Simulation summary

formula & case & theory & remark & shortest W-Si distance (adsorbate W, surface Si) [angstrom] & nearest-neighbour distance from adsorbate W to surface W [angstrom] & shortest Br-W distance (adsorbate Br, surface W) [angstrom] & shortest Br-Si distance (adsorbate Br, surface Si) [angstrom] & largest W-Br bond length inside the adsorbate [angstrom] \\
\hline
WBr5 on Si-terminated tetragonal WSi2(112) with 4.8 CH3 nm⁻² preadsorbed & 1.24 nm² cell & rev-vdW-DF2 & the surface itself rearranges; the layer rearranges into a higher form than its reference, and a lower one may exist & 2.45 & 3.28 & 2.69 & 2.51 & 2.68 \\